Q: What does DFT-r2SCAN give for BiMoO4F (space group No. 12)?
A: The modulus of rigidity (G) is 12.3 GPa, the Young's modulus is 33.9 GPa, the lateral contraction ratio ν is 0.38, the density is 5.21 g/cm^3, the bulk modulus under hydrostatic loading is 41.3 GPa and the A^U is 38.

Q: What does DFT-r2SCAN give for Ca3Rh7Ga2 (space group No. 166)?
A: The modulus of rigidity (G) is 60.8 GPa, the Young's modulus is 159 GPa, the lateral contraction ratio ν is 0.31, the density is 7.87 g/cm^3, the bulk modulus under hydrostatic loading is 140 GPa and the A^U is 0.29.